DFT results

At the r2SCAN with spin–orbit coupling level, orthorhombic Nb₂K₄S₁₁ in Pca2₁ shows a spin splitting of the valence band of 0.00 meV and a magnitude of the conduction-band spin splitting of 5 meV.